Calculated properties

1. non-crystalline InGaZnO4, O atom (bonded to 2 In and 1 Ga; 3.28 Å from the defect) at interstitial H (charge +1; as a hydroxyl; nearest metals Ga at 2.5 Å, Zn at 2.5 Å, Zn at 2.5 Å, Zn at 2.6 Å and Ga at 3.0 Å): LAK on r²SCAN geometries (remark: such values missed their lab check; a learned potential made the glass) ¹⁷O C_Q 4.55 MHz